When LaCu3Zn2 [P6/mmm] is calculated with r²SCAN, the CIE L* is 81, the CIELAB red-green coordinate a* is 5, the CIELAB yellow-blue coordinate b* is 8 and the CIELAB chroma is 10. When CaYGa [Pnma] is calculated with r²SCAN, the imaginary dielectric function ε_2 (interband only) at 3 eV is 11 and the imaginary dielectric function ε_2 (interband only) at 5 eV is 4.9.